Computed values

At the PBEsol level, lutetium iridium silicide (LuIrSi3) [No. 107] shows a density of states within about 0.2 eV of the Fermi level of 0.264 states/eV per atom. At the LDA level, CaScLi2Ga2 intermetallic [No. 164] (at the lattice parameters of CaScCu2Ga2) shows a density of states within about 0.2 eV of the Fermi level of 0.615 states/eV per atom.